Calculated properties

* BaGe in Cmcm: r2SCAN mean interband ε2 from 800 to 2500 nm 11